Computed values

With PBEsol+DMFT, we obtain for NbCoC2 [P4/mmm] a largest lasting magnetic moment of any d shell in the paramagnetic regime of 0.203 Bohr magnetons, a largest instantaneous d-electron local moment of 1.617 Bohr magnetons and a mass enhancement m*/m of 1.269.

Calculations on a vanadium substitutional on Ti in Ti2CAs [R-3m, no. 166] (1 out of 14) with PBEsol+DMFT yield a largest lasting magnetic moment of any d shell in the paramagnetic regime of 0.245 Bohr magnetons and a largest instantaneous d-electron local moment of 1.826 Bohr magnetons.

With PBEsol+DMFT, we obtain for a Si substitutional on O in PdCoO2 delafossite (1 out of 14) a largest lasting magnetic moment of any d shell in the paramagnetic regime of 0.722 Bohr magnetons and a largest instantaneous d-electron local moment of 1.560 Bohr magnetons.

With PBEsol+DMFT, we obtain for TiAu2(101) surface [I4/mmm, no. 139] (9.5 Å thick) a largest lasting magnetic moment of any d shell in the paramagnetic regime of 0.557 Bohr magnetons, a largest instantaneous d-electron local moment of 1.715 Bohr magnetons and a mass enhancement m*/m of 1.436.

Calculations on FeCo7 [P-6m2, no. 187] with PBEsol+DMFT yield a largest lasting magnetic moment of any d shell in the paramagnetic regime of 1.611 Bohr magnetons and a largest instantaneous d-electron local moment of 2.325 Bohr magnetons.

With PBEsol+DMFT, we obtain for WCr [Imma, no. 74] a largest lasting magnetic moment of any d shell in the paramagnetic regime of 0.141 Bohr magnetons, a largest instantaneous d-electron local moment of 1.876 Bohr magnetons and a mass enhancement m*/m of 1.166.

With PBEsol+DMFT, we obtain for the (100) surface of Zr4NiS8 [C2/m] (4.2 Å film) a largest lasting magnetic moment of any d shell in the paramagnetic regime of 0.208 Bohr magnetons, a largest instantaneous d-electron local moment of 0.966 Bohr magnetons and a mass enhancement m*/m of 1.111.

With PBEsol+DMFT, we obtain for Ag2Cr2SiS6(010) surface [C2/m, no. 12] (15.4 Å thick) (remark: not the ground state) a largest lasting magnetic moment of any d shell in the paramagnetic regime of 3.166 Bohr magnetons and a largest instantaneous d-electron local moment of 3.381 Bohr magnetons.

With PBEsol+DMFT, we obtain for a neutral Ir-on-Ti antisite in Ti2IrAl3 [P63/mmc] (36-atom cell) a largest lasting magnetic moment of any d shell in the paramagnetic regime of 0.384 Bohr magnetons and a largest instantaneous d-electron local moment of 1.656 Bohr magnetons.

Calculations on TiPdSi [Pnma, no. 62] with PBEsol+DMFT yield a largest lasting magnetic moment of any d shell in the paramagnetic regime of 0.080 Bohr magnetons, a largest instantaneous d-electron local moment of 1.632 Bohr magnetons and a mass enhancement m*/m of 1.163.

Calculations on Sr2RhPtN [P4/mmm, no. 123] with PBEsol+DMFT yield a largest lasting magnetic moment of any d shell in the paramagnetic regime of 0.087 Bohr magnetons and a largest instantaneous d-electron local moment of 1.180 Bohr magnetons.

Calculations on VRuIrGa(110) surface [F-43m, no. 216] (8.5 Å thick) with PBEsol+DMFT yield a largest lasting magnetic moment of any d shell in the paramagnetic regime of 0.517 Bohr magnetons, a largest instantaneous d-electron local moment of 1.900 Bohr magnetons and a mass enhancement m*/m of 1.306.

Calculations on a Ga substitutional on Co (next to 7 Si) in Ru3Co5Si8 [R3, no. 146] (1 out of 10) with PBEsol+DMFT yield a largest lasting magnetic moment of any d shell in the paramagnetic regime of 0.210 Bohr magnetons and a largest instantaneous d-electron local moment of 1.400 Bohr magnetons.

With PBEsol+DMFT, we obtain for a Re substitutional on Fe in Be4FeSi [F-43m, no. 216] (1 out of 8) a largest lasting magnetic moment of any d shell in the paramagnetic regime of 0.114 Bohr magnetons and a largest instantaneous d-electron local moment of 1.579 Bohr magnetons.

With PBEsol+DMFT, we obtain for a Zr substitutional on Ga in B2 CoGa (1 out of 16) a largest lasting magnetic moment of any d shell in the paramagnetic regime of 0.256 Bohr magnetons and a largest instantaneous d-electron local moment of 1.384 Bohr magnetons.

Calculations on ScMnCo2C [P2/m, no. 10] with PBEsol+DMFT yield a largest lasting magnetic moment of any d shell in the paramagnetic regime of 1.264 Bohr magnetons and a largest instantaneous d-electron local moment of 2.189 Bohr magnetons.

With PBEsol+DMFT, we obtain for MnAl [Pm-3m, no. 221] a largest lasting magnetic moment of any d shell in the paramagnetic regime of 1.959 Bohr magnetons and a largest instantaneous d-electron local moment of 2.566 Bohr magnetons.

With PBEsol+DMFT, we obtain for MnIrPtGa [I-4m2, no. 119] a largest lasting magnetic moment of any d shell in the paramagnetic regime of 3.643 Bohr magnetons and a largest instantaneous d-electron local moment of 3.795 Bohr magnetons.

With PBEsol+DMFT, we obtain for Ba3Rh2BiO9 [P-3m1] a largest lasting magnetic moment of any d shell in the paramagnetic regime of 0.698 Bohr magnetons and a largest instantaneous d-electron local moment of 1.512 Bohr magnetons.

With PBEsol+DMFT, we obtain for V2CrB6 [P6/mmm, no. 191] a largest lasting magnetic moment of any d shell in the paramagnetic regime of 0.713 Bohr magnetons, a largest instantaneous d-electron local moment of 2.010 Bohr magnetons and a mass enhancement m*/m of 1.553.

With PBEsol+DMFT, we obtain for FeCoAl2 [I41/amd, no. 141] a largest lasting magnetic moment of any d shell in the paramagnetic regime of 0.467 Bohr magnetons and a largest instantaneous d-electron local moment of 1.660 Bohr magnetons.

Calculations on a neutral Br-on-S antisite in Cs2NbSBr5 [I4mm] (36-atom cell) with PBEsol+DMFT yield a largest lasting magnetic moment of any d shell in the paramagnetic regime of 0.989 Bohr magnetons and a largest instantaneous d-electron local moment of 1.694 Bohr magnetons.

With PBEsol+DMFT, we obtain for a Zn substitutional on Pt (site 2 of 3) in CoPt5Ni4 [P4/mmm, no. 123] (10% Zn substitution) a largest lasting magnetic moment of any d shell in the paramagnetic regime of 1.311 Bohr magnetons and a largest instantaneous d-electron local moment of 1.827 Bohr magnetons.

With PBEsol+DMFT, we obtain for the (100) surface of Sc2Ti2Sn2O [I4/mmm] (4.1 Å film) a largest lasting magnetic moment of any d shell in the paramagnetic regime of 0.792 Bohr magnetons and a largest instantaneous d-electron local moment of 1.792 Bohr magnetons.